Simulation summary

With r2SCAN+rVV10, we obtain for Sn-substituted Pca2₁ HfO$_2$, 3.12% of cation sites (zero pressure, single Hf$_{31}$SnO$_{64}$ SQS realization, uniform (no nucleation or domain walls) switching through the tetragonal phase) (remark: this method missed its lab check; real films switch at far lower fields) an intrinsic E$_c$ from the steepest slope of the path (forward) of 18.3 MV/cm and a backward-switching intrinsic E$_c$, from the steepest gradient of the energy–polarization path of 20.1 MV/cm.

With DFT (LDA), we obtain for polar orthorhombic (Pca21) HfO$_2$ with Gd on 3.12% of the cation sites and Nb on 3.12% of the cation sites (zero pressure, single Hf$_{30}$GdNbO$_{64}$ SQS realization, uniform (no nucleation or domain walls) switching through the tetragonal phase) (remark: the same calculation in r2SCAN+rVV10 missed its lab check; real films switch at far lower fields) an intrinsic E$_c$ from the steepest slope of the path (forward) of 17.2 MV/cm and a backward-switching intrinsic E$_c$, from the steepest gradient of the energy–polarization path of 17.3 MV/cm.